{"formula": "a-Na2Si2O5", "case": "reaction Si-O + H2O → Si-OH + H-O of one molecule with one Si-O bond, at one 1.67 Å bond selected for low product energy, attacked Si coordinated by 4 O, leaving O by 2 Si and 1 Na, its other bonds at 92° and 150° to the breaking bond", "xc": "r²SCAN+rVV10", "remark": "a learned potential made the glass; other bonds change too; rough, as the saddle's unstable mode wasn't resolved", "zero-point correction to the transition-state energy (relative to the free gas and the empty glass) [eV]": 0.03}
{"formula": "borosilicate glass with a 4:15 molar ratio of boron to silicon (model composition Si30B8O72)", "case": "reaction B-O + H2O → B-OH + H-O of one molecule with one B-O bond, attack on B in one BO3 unit, breaking a representative 1.37 Å bond to the O that bridges 1 B and 1 Si at 130°", "xc": "r²SCAN+rVV10", "remark": "the glass is a bond-switching model", "zero-point correction to the transition-state energy (relative to the free gas and the empty glass) [eV]": 0.00, "zero-point correction to the reaction energy (from the free gas and the empty glass) [eV]": 0.12}
{"formula": "hydrogenated amorphous silicon carbide (a-SiC:H, 42 at.% H, Si40C44H60 cell)", "case": "reaction Si-Si + H2 → Si-H + H-Si of one molecule with one Si-Si bond, one typical site, d(Si–Si) = 2.28 Å, attacked Si bound to 2 C + 2 Si, leaving Si to 3 C + 1 Si, ∠(attacked–leaving–neighbor) = 103°, 112°, 117°", "xc": "r²SCAN+rVV10", "remark": "the glass is a bond-switching model; other bonds change too; leaves out any barrier to the bond's final parting", "zero-point correction to the transition-state energy (relative to the free gas and the empty glass) [eV]": 0.10}
{"formula": "a-Si4O5N2", "case": "reaction Si-O + H2O → Si-OH + H-O of one molecule with one Si-O bond, representative scissile bond of 1.62 Å, attacked Si center 4-fold coordinated by O, departing O 2-fold by Si with a bond angle of 128°", "xc": "r²SCAN+rVV10", "remark": "a learned potential made the glass; the highest of 2 saddles", "zero-point correction to the transition-state energy (relative to the free gas and the empty glass) [eV]": 0.01}
{"formula": "α-cristobalite SiO2(101) at a single-silanol coverage of 4.9 groups/nm²", "case": "etch step (*O)SnF3 + HF(g) + H2O(g) → *OH + H2O(g) + SnF4(g) (HF breaking the last Sn-O back bond, with H2O as the proton's relay; once the site has reacted with 2 HF; Sn in place of the reacting Si atom; the site also has a dative bond to *OH), 1.63 nm² slab model", "xc": "r²SCAN+rVV10", "remark": "the saddle covers only a later part of the step", "zero-point correction to the transition-state energy (relative to the separated reactants) [eV]": 0.17}
{"formula": "amorphous Si40O40N18C10H14 cell representing SiOCN with 11 at.% H", "case": "reaction Si-O + HF → Si-F + H-O of one molecule with one Si-O bond, one representative bond, r = 1.66 Å, attacked atom Si (neighbors O ×2, N ×1, C ×1), leaving atom O (neighbors Si ×2, bond angle 120°)", "xc": "r²SCAN+rVV10", "remark": "the glass is a bond-switching model; the attacked bond doesn't fully break", "zero-point correction to the transition-state energy (relative to the free gas and the empty glass) [eV]": -0.01, "zero-point correction to the reaction energy (from the free gas and the empty glass) [eV]": 0.11}
{"formula": "hydrogenated amorphous silicon carbonitride (SiCN:H) with 39% H (modelled as Si36N22C28H54)", "case": "reaction Si-CH3 + H2S → Si-SH + CH4 of one molecule with one Si-CH3 bond, at one 1.87 Å bond picked for a low product, with the attacked Si bonded to 2 N and 2 C, and the leaving C to 3 H and 1 Si at angles of 109°, 110° and 114° to the bond", "xc": "r²SCAN+rVV10", "remark": "the glass is a bond-switching model; other bonds change too", "zero-point correction to the transition-state energy (relative to the free gas and the empty glass) [eV]": -0.02}
{"formula": "Si-rich a-SiN:H with 13 at.% H (Si52N56H16 model)", "case": "reaction Si-Si + HF → Si-F + H-Si of one molecule with one Si-Si bond, attack on one representative Si center with 1 H, 2 N and 1 Si neighbors, breaking its 2.41 Å bond to Si with 3 N and 1 Si neighbors at 107°, 110° and 111° to that bond", "xc": "r²SCAN+rVV10", "remark": "the glass is a bond-switching model; other bonds change too", "zero-point correction to the transition-state energy (relative to the free gas and the empty glass) [eV]": -0.05}
{"formula": "Si(100)-(2×1), with one H on each dimer atom", "case": "reaction Si-H* + MoOCl4 → Si-MoOCl3* + HCl (ligand exchange on a hydrogen-ended surface), 1.18 nm² cell", "xc": "r²SCAN+rVV10", "zero-point correction to the transition-state energy (relative to the separated reactants) [eV]": -0.07, "zero-point correction to the reaction energy (from the separated reactants to the separated products) [eV]": -0.05}
{"formula": "amorphous SiO2 network averaging 1/6 OH group per Si atom (model stoichiometry Si36O75H6)", "case": "reaction Si-O + HF → Si-F + H-O of one molecule with one Si-O bond, attack on the Si of an SiO4 unit at one 1.61 Å bond chosen for a low saddle point, leaving O shared by 2 Si with a bridging angle of 130°", "xc": "r²SCAN+rVV10", "remark": "the glass is a bond-switching model; the attacked bond doesn't fully break", "zero-point correction to the transition-state energy (relative to the free gas and the empty glass) [eV]": 0.01, "zero-point correction to the reaction energy (from the free gas and the empty glass) [eV]": 0.11}
{"formula": "amorphous SiCN:H with a hydrogen content of 21 at.% (simulation cell Si46N32C26H28)", "case": "reaction Si-H + HF → Si-F + H2 of one molecule with one Si-H bond, one 1.49 Å bond chosen for a low-energy saddle point, first coordination shell 1 H + 1 N + 2 C around the attacked Si and 1 Si around the leaving H", "xc": "r²SCAN+rVV10", "remark": "the glass is a bond-switching model; other bonds change too; this glass's gap and easiest reactions may be those of defects; the highest of 2 saddles; a higher saddle may lie on the way", "zero-point correction to the transition-state energy (relative to the free gas and the empty glass) [eV]": -0.04}
{"formula": "a-Al2O3", "case": "reaction Al-O + HBr → Al-Br + H-O of one molecule with one Al-O bond, attack at the Al of one AlO4 unit, 1.74 Å bond taken as typical, leaving O shared by 3 Al at 114° and 116° to this bond", "xc": "r²SCAN+rVV10", "remark": "a learned potential made the glass; other bonds change too; the highest of 2 saddles; the attacked bond doesn't fully break; a higher saddle may lie on the way; the search may have missed a lower form", "zero-point correction to the transition-state energy (relative to the free gas and the empty glass) [eV]": 0.01}
{"formula": "amorphous H12Si108 (a-Si:H, 10 at.% H)", "case": "reaction Si-Si + H2 → Si-H + H-Si of one molecule with one Si-Si bond, for a typical Si–Si bond of 2.36 Å, with 4 Si neighbors on the attacked atom and 4 on the leaving atom, whose other bonds make angles of 88°, 102° and 111° with this bond", "xc": "r²SCAN+rVV10", "remark": "a learned potential made the glass; other bonds change too; some cells of the glass have a lower form", "zero-point correction to the transition-state energy (relative to the free gas and the empty glass) [eV]": 0.01, "zero-point correction to the reaction energy (from the free gas and the empty glass) [eV]": 0.10}
{"formula": "a-Zn2SiO4", "case": "reaction Si-O + HF → Si-F + H-O of one molecule with one Si-O bond, one reaction site chosen for a low transition state: 1.64 Å bond, attacked Si 4-fold coordinated by O, leaving O linked to 1 Si and 2 Zn, making angles of 108° and 125° with the bond", "xc": "r²SCAN+rVV10", "remark": "a learned potential made the glass; other bonds change too; rough, as the saddle's unstable mode wasn't resolved; includes a lasting rearrangement of the glass; a higher saddle may lie on the way", "zero-point correction to the transition-state energy (relative to the free gas and the empty glass) [eV]": 0.09}
{"formula": "a-As2Se3", "case": "reaction As-As + H2O → As-OH + H-As of one molecule with one As-As bond, at one 2.48 Å bond picked as typical, with the attacked As bonded to 2 Se and 1 As, and the leaving As to 2 Se and 1 As at angles of 87° and 88° to the bond", "xc": "r²SCAN+rVV10", "remark": "a learned potential made the glass; other bonds change too", "zero-point correction to the transition-state energy (relative to the free gas and the empty glass) [eV]": -0.05}
{"formula": "O-terminated TiN(111) with 1 ML O on the sites of the next N layer and H on 1/3 of the O atoms", "case": "reaction OH* + Hacac → acac* + H2O (Hacac = acetylacetone (enol)), slab cell with a surface area of 0.93 nm²", "xc": "r²SCAN+rVV10", "zero-point correction to the transition-state energy (relative to the separated reactants) [eV]": 0.02}